[r²SCAN on HSE06 geometries] diamond cubic Si (Fd-3m), Se on Si's site, charge +1, spin 1/2, about Td symmetry, nucleus: Si with 4 Si at 2.35 to 2.36 Å, 3.86 Å from the atom with the most spin, mean of 12 alike (remark: the isotropic part lacks core polarization): ²⁹Si isotropic hyperfine coupling constant = -4.23 MHz, anisotropic ²⁹Si hyperfine constant b (A∥ = a + 2b) = -0.54 MHz
[PBEsol on HSE06 geometries] 3C-SiC, V_C-O_C pair, 3C polytype, charge +1, spin 1/2, about Cs symmetry, nucleus: Si with 3 C at 1.87 to 1.91 Å and 1 Si at 2.63 Å, with the most spin, mean of 2 alike (remark: the isotropic part lacks core polarization): ²⁹Si isotropic hyperfine coupling constant = -166 MHz, anisotropic ²⁹Si hyperfine constant b (A∥ = a + 2b) = -22.6 MHz
[DD-PBE0 on HSE06 geometries] β-Si3N4 (P63/m), As on N's site, charge +1, spin 1/2, on the N site with 3 Si at a mean 1.73 Å, about C3h symmetry, nucleus: Si with 4 N at 1.73 to 1.77 Å, 3.38 Å from the atom with the most spin, mean of 6 alike (remark: this charge is never the stable one; the isotropic part lacks core polarization): ²⁹Si isotropic hyperfine coupling constant = 2.54 MHz, anisotropic ²⁹Si hyperfine constant b (A∥ = a + 2b) = -0.47 MHz
[PBEsol on HSE06 geometries] alpha-quartz SiO2 (P3221), B_Si-As_Si pair, charge +1, spin 1/2, about C1 symmetry, nucleus: Si with 4 O at 1.59 to 1.70 Å, 1.7 Å from the atom with the most spin (remark: HSE06, which gave the structure, may spread the hole too far; the isotropic part lacks core polarization): ²⁹Si isotropic hyperfine coupling constant = 16.7 MHz, anisotropic ²⁹Si hyperfine constant b (A∥ = a + 2b) = -0.48 MHz